DFT results

* W3HfSi5 (space group Cm): optB88-vdW density of states within about 0.2 eV of the Fermi level 0.351 states/eV per atom
* NaCl-type LuS, ε$_{biax}$ = -3% in the (110) plane, all other strains zero: PBEsol density of states within about 0.2 eV of the Fermi level 0.368 states/eV per atom, mean Fermi velocity 10.05 10⁵ m/s, energy relative to the unstrained cell 30.65 meV/atom, mean in-plane stress, positive in tension -9.426 GPa
* HgSiNBi (space group P3m1): PBE density of states within about 0.2 eV of the Fermi level 0.169 states/eV per atom, mean Fermi velocity 3.073 10⁵ m/s, shear modulus (Hill average) 14.76 GPa, Young's modulus (Hill average) 40.36 GPa, elastic constant C11 83.70 GPa, elastic constant C12 38.87 GPa
* V$_2$RuCoSi$_2$ (space group R$\bar{3}$m), -0.5% biaxial strain parallel to (0001): LAK density of states within about 0.2 eV of the Fermi level 0.830 states/eV per atom
* ordered W$_{0.5}$Mo$_{0.5}$N (space group Pmm2), uniaxially strained by +1.5% along [010]: PBEsol density of states within about 0.2 eV of the Fermi level 0.516 states/eV per atom, mean Fermi velocity 5.474 10⁵ m/s, energy relative to the unstrained cell 4.215 meV/atom, uniaxial stress, positive in tension 9.426 GPa
* TaWTe4, sheet: WC density of states within about 0.2 eV of the Fermi level 0.668 states/eV per atom
* Ti$_4$NbN$_5$ (space group C2/m), uniaxially strained by -1% along [100]: PBE density of states within about 0.2 eV of the Fermi level 0.433 states/eV per atom, energy relative to the unstrained cell 1.181 meV/atom, uniaxial stress, positive in tension -3.749 GPa
* Ru$_3$Ir$_2$Co (space group P$\bar{3}$m1), [0001] axis strained by +1.5%, remaining dimensions unchanged: PBE density of states within about 0.2 eV of the Fermi level 1.075 states/eV per atom, spin polarisation near the Fermi level -9.52 %, largest spin moment on one atom 1.374 μB
* AuCu3-type MgPd$_3$: LDA density of states within about 0.2 eV of the Fermi level 0.910 states/eV per atom
* ordered Mg$_{0.5}$Cd$_{0.5}$CuO$_2$ (space group Pm): PBEsol density of states within about 0.2 eV of the Fermi level 0.675 states/eV per atom, spin polarisation near the Fermi level -16.06 %, largest spin moment on one atom 0.517 μB
* ordered AlAs$_{0.5}$P$_{0.5}$ (space group R$\bar{3}$m): PBE density of states within about 0.2 eV of the Fermi level 0.323 states/eV per atom, mean Fermi velocity 7.131 10⁵ m/s, shear modulus (Hill average) 47.95 GPa, Young's modulus (Hill average) 122.4 GPa, elastic constant C11 153.6 GPa, elastic constant C12 59.31 GPa
* RuFeCTe (space group Pmn2$_1$): revPBE density of states within about 0.2 eV of the Fermi level 0.722 states/eV per atom, largest spin moment on one atom 1.822 μB
* AlB2-type ZrB$_2$ (space group P6/mmm): rSCAN density of states within about 0.2 eV of the Fermi level 0.100 states/eV per atom
* ZrSnSe$_4$, free-standing 2D crystal, at the lattice parameters of TiSnSe$_4$: revPBE density of states within about 0.2 eV of the Fermi level 0.180 states/eV per atom
* In$_5$N$_2$Sb$_3$ (space group I$\bar{4}$m2): r²SCAN density of states within about 0.2 eV of the Fermi level 0.333 states/eV per atom
* Ca$_2$NbSnO$_6$ (space group Pmm2), at the lattice parameters of Ca$_2$TiSnO$_6$: PBEsol density of states within about 0.2 eV of the Fermi level 0.237 states/eV per atom
* MnZn$_3$ (space group P6$_3$/mmc): revTPSS density of states within about 0.2 eV of the Fermi level 0.417 states/eV per atom, spin polarisation near the Fermi level -23.66 %, largest spin moment on one atom 3.337 μB [observed: MnZn3 (α): ordered moment 2.5 μB (for Mn, neutron diffraction)]
* WAg (space group Cmmm), external pressure of 7.5 GPa: revPBE density of states within about 0.2 eV of the Fermi level 0.624 states/eV per atom, mean Fermi velocity 5.849 10⁵ m/s
* Ruddlesden-Popper Sr$_2$MoO$_4$, ε$_{biax}$ = +1.6% in the (100) plane, all other strains zero: PBEsol density of states within about 0.2 eV of the Fermi level 0.366 states/eV per atom, mean in-plane stress, positive in tension 5.294 GPa
* Cu$_2$Cd$_2$N (space group P4/mmm), external pressure of 3 GPa: AM05 density of states within about 0.2 eV of the Fermi level 0.353 states/eV per atom
* NbReS$_4$ (space group P$\bar{6}$m2), external pressure of 6 GPa: PBEsol density of states within about 0.2 eV of the Fermi level 0.683 states/eV per atom
* L12 LaPd3 (space group Pm-3m): PBEsol (remark: doubtful) density of states within about 0.2 eV of the Fermi level 0.241 states/eV per atom
* Ta$_2$VMoC$_2$ (space group P3m1): LDA density of states within about 0.2 eV of the Fermi level 0.435 states/eV per atom
* HfNbO4 (space group P-4m2, no. 115), -1.5% uniaxial strain along [100]: PBEsol density of states within about 0.2 eV of the Fermi level 0.649 states/eV per atom, energy relative to the unstrained cell 2.296 meV/atom, uniaxial stress, positive in tension -4.460 GPa